Computed values

Calculations on the reaction PH3 → PH2* + H* (with the H going to the surface's N or O, opening one of the surface's Si-N bonds) on NH2/OH/NH-terminated amorphous Si2N2O (1.7, 3.4 and 3.4 groups/nm², respectively) (1.18 nm² cell) with r²SCAN+rVV10 (remark: this method missed its lab check on barriers; its edge-sharing tetrahedra may be unusually reactive; one patch of a glass that a learned potential made; the slab has a lower form) yield an ETS − EIS, with the adsorbed state as initial state (IS) of 1.84 eV and an apparent activation energy relative to the separated reactants of 1.51 eV.
Calculations on the reaction nPrCOOH → C4H7O2* + H* (by O-H scission, with the H going to the surface's N; nPrCOOH = butanoic acid) on clean TiN(100) (1.16 nm² cell) with optB88-vdW//r²SCAN+rVV10 (remark: r2SCAN+rVV10 missed its lab check on barriers; the saddle may be that of another motion) yield an ETS − EIS, with the adsorbed state as initial state (IS) of 0.04 eV, an apparent activation energy relative to the separated reactants of -1.23 eV and a largest local barrier along the path, from an on-path minimum of 0.55 eV.
With HSE06-D3(BJ)//r²SCAN+rVV10, we obtain for the reaction O-Hf(NEt2)3* + H2O → O-Hf(NEt2)2(OH)* + HNEt2 (co-reactant's ligand exchange; following O-H* + Hf(NEt2)4 → O-Hf(NEt2)3* + HNEt2; the grafted Hf is bonded to two O of the surface) on m-HfO2(-111) surface with mixed hydroxylation, 2.3 bridging and 2.3 terminal OH per nm² (1.31 nm² cell) (remark: r2SCAN+rVV10 missed its lab check on barriers; a higher saddle may lie on the way; the barrier may be largely the molecule's release from another site) a surface reaction barrier from the adsorbed reactant, E_act of 1.74 eV, a TS energy vs. separated reactants of 0.54 eV and an Ea,rev (from adsorbed products) of 0.81 eV.
Calculations on the etch step *Al + *OH + HBr(g) → *Al-Br + H2O(g) (HBr turning OH into H2O) on amorphous Al2O3 with 7.2 OH per nm² (1.11 nm² cell) with rev-vdW-DF2//r²SCAN+rVV10 (remark: not checked against measurements; a higher saddle may lie on the way; a lower path may exist; one patch of a glass that a learned potential made; other bonds change too; the saddle covers only a later part of the step; the surface is metastable, as it has a lower form) yield a barrier height measured from the initial state of the reaction path of 0.01 eV and an ETS relative to the separated reactants of -0.43 eV.